Calculated properties

InGaS₂ (space group Pmn2₁) was studied in r²SCAN+rVV10, where its elastic shear modulus equals 26 GPa and its elastic modulus (E) equals 63 GPa.

CdZnGe₂P₄ (space group I-4) was studied in r²SCAN, where its elastic shear modulus equals 46 GPa and its elastic modulus (E) equals 115 GPa.

Within r²SCAN+rVV10, Ag3Mg2AuGe2Te8 (space group P-4) is found to have an elastic shear modulus of 14 GPa and an elastic modulus (E) of 38 GPa.

Ba₃Gd₄O₉ (space group R32) was studied in r²SCAN, where its elastic shear modulus equals 44 GPa and its elastic modulus (E) equals 117 GPa.

Within r²SCAN, Ca₃Pt₂Ga₂ (space group Pbcm) is found to have an elastic shear modulus of 32 GPa and an elastic modulus (E) of 84 GPa.

Ge₄SbTe₄ (space group P3m1) was studied in r²SCAN+rVV10, where its elastic shear modulus equals 27 GPa and its elastic modulus (E) equals 66 GPa.

V₂Mo (space group P-3m1) (spin polarization neglected) was studied in r²SCAN, where its elastic shear modulus equals 64.2 GPa and its elastic modulus (E) equals 176 GPa.

LiGa₂AsSe₂ (space group I-4m2) was studied in r²SCAN+rVV10, where its elastic shear modulus equals 25 GPa and its elastic modulus (E) equals 65 GPa.

Ru₂Si (space group Pnma) was studied in r²SCAN, where its elastic shear modulus equals 111 GPa and its elastic modulus (E) equals 294 GPa.

Within r²SCAN, La2YSi6N11 (space group P4bm) is found to have an elastic shear modulus of 103 GPa and an elastic modulus (E) of 254 GPa.

Within r²SCAN, Zr3Ti2Rh3 (space group P63/mcm) is found to have an elastic shear modulus of 30 GPa and an elastic modulus (E) of 84 GPa.

Within r²SCAN, YBi₇Au₈O₂₄ (space group Pm) is found to have an elastic shear modulus of 38 GPa and an elastic modulus (E) of 100 GPa.

Within r²SCAN, Mn₅GeO₁₂ (space group Cmmm) is found to have an elastic shear modulus of 127 GPa and an elastic modulus (E) of 327 GPa.

Within r²SCAN, BaZn₂(AsO₄)₂ (space group R-3) is found to have an elastic shear modulus of 39 GPa and an elastic modulus (E) of 98 GPa.

Within r²SCAN+U, Na₂CuTiO₄ (space group P-1) is found to have an elastic shear modulus of 67 GPa and an elastic modulus (E) of 169 GPa.

Within r²SCAN, YSc6Se8 (space group Fm-3m) is found to have an elastic shear modulus of 50 GPa and an elastic modulus (E) of 122 GPa.

Within r²SCAN, MgGeSe₂ (space group R-3m) is found to have an elastic shear modulus of 40 GPa and an elastic modulus (E) of 100 GPa.

Ag₃AuGa₄Te₈ (space group P222₁) was studied in r²SCAN+rVV10, where its elastic shear modulus equals 18 GPa and its elastic modulus (E) equals 49 GPa.

Within r²SCAN+rVV10, Sb₈Se₉S₃ (space group P-1) is found to have an elastic shear modulus of 14 GPa and an elastic modulus (E) of 35 GPa.

chromium dioxide (space group Pbcn) was studied in r²SCAN+U, where its elastic shear modulus equals 125 GPa and its elastic modulus (E) equals 317 GPa.

Within r²SCAN+rVV10, ZnAlNOF₆ (space group Pnma) is found to have an elastic shear modulus of 29 GPa and an elastic modulus (E) of 68 GPa.

LiSc₃S₄ (space group R-3m) was studied in r²SCAN+rVV10, where its elastic shear modulus equals 47 GPa and its elastic modulus (E) equals 118 GPa.

Within r²SCAN, MgAlRhO₄ (space group Imma) is found to have an elastic shear modulus of 83 GPa and an elastic modulus (E) of 218 GPa.

Ca2Sb (space group I4/mmm) was studied in r²SCAN, where its elastic shear modulus equals 29 GPa and its elastic modulus (E) equals 70 GPa.